First-principles data

compound, case, functional, remark, result
clean (111) surface of iridium, "band of the antisymmetric deformation of CH3 bonded to Pt (mixed with the antisymmetric deformation of CH3 bonded to C; antisymmetric deformation of CH3 bonded to Ir; 5 modes per cell) at the reacting site after the step Pt(MeCp)Me3 → Pt(MeCp)Me2* + Me*, simulation cell of 1.0 nm²", rev-vdW-DF2, "not checked against measurements; other bonds also changed, which the equation doesn't show; the product may have lower forms", surface-normal component of the infrared intensity per cell 1.4 km/mol
amorphous InGaZnO4 with a low mass density of 5.24 g cm⁻³, "In atom (neighbours O at 2.03, 2.06, 2.07 and 2.08 Å; nearest metal In at 3.36 Å; 5.95 Å from the defect) at an O vacancy holding one H (charge 0; as H on metal; the missing O was bonded to 2 Ga and 1 Zn; nearest metals Ga at 1.8 Å, Ga at 1.8 Å, In at 3.0 Å, Zn at 3.1 Å and Zn at 4.0 Å)", LAK on r²SCAN geometries, not checked against measurements; a learned potential made the glass; the isotropic part lacks core polarization; this form is never the stable one in HSE06, ¹¹⁵In hyperfine tensor average (A_xx + A_yy + A_zz)/3 43.5 MHz; principal ¹¹⁵In hyperfine coupling constant of least magnitude 42.5 MHz; intermediate-magnitude principal value of the ¹¹⁵In hyperfine tensor 42.6 MHz; ¹¹⁵In A-tensor principal value (largest by absolute value) 45.2 MHz
"aqueous Ge(SiH3)(OH)2-SiH3 + HF reaction (Ge–Si cleavage, SiGe cluster model)", "extra explicit H2O: 2, etchant: 1 mol/L, pathway: direct, no adduct", ωB97M-V/SMD//B3LYP-D4, this method missed its lab check; the change with temperature is unreliable; ωB97M-V's barriers for Ge and SiGe are far above those from measured etch rates, Δ‡G at 80 °C (greatest increase from the reactants or any preceding local minimum) 167.7 kJ mol⁻¹; log10 of the Eyring rate constant per bond (s⁻¹) at 80 °C and 1 M etchant -11.9
amorphous 3:1:1 indium-gallium-zinc oxide, "O atom (bonded to 2 In, 1 Ga and 1 Zn; 3.48 Å from the defect) at an O vacancy (charge 0; the missing O was bonded to 1 In and 2 Ga; nearest metals In at 1.4 Å, Ga at 1.8 Å, Ga at 2.3 Å, In at 3.5 Å and In at 3.5 Å)", r²SCAN, such values missed their lab check; a learned potential made the glass; it may ionize in a larger cell, ¹⁷O quadrupolar coupling constant C_Q 3.16 MHz; η_Q 0.68
"dissociation of adsorbed cyclo[C(CH3)(SiCl3)CHCHCHCH] into adsorbed MeCp and adsorbed SiCl3 on Si-terminated ZrSi2(021), with axes c < a < b", -, rev-vdW-DF2, further bonds break past the saddle, "C–Si distance in the transition state, breaking bond 3.03 Å; magnitude of the imaginary vibrational wavenumber at the saddle point, slab kept rigid 39 cm-1; Bader charge on the adsorbate in the transition state (net) -0.81 e; ZPE difference between transition state and initial state -0.04 eV"
cyclo[C(CH3)CH2CH2CH2CH2] adsorbed on Sc/Si-terminated ScSi(010) (axes c < a < b), -, optB88-vdW//rev-vdW-DF2, the same calculation in rev-vdW-DF2 missed its lab check, energy of formation from CH4(g) and H2(g) 3.71 eV
gaseous TeH(OtBu), name: (tert-butoxo)hydridotellurium, G0W0@ωB97X-D3(BJ)//ωB97X-D3(BJ), not checked against measurements, "vertical ionization energy from occupied level 14 (counted from the HOMO, degenerate levels as one) 25.0 eV; vertical ionization energy from occupied level 15 (counted from the HOMO, degenerate levels as one) 30.4 eV"
the reaction C2H5* → CH3* + CH2* on Rh(100), -, rev-vdW-DF2, this method missed its lab check, forward activation barrier from the adsorbed reactant 1.01 eV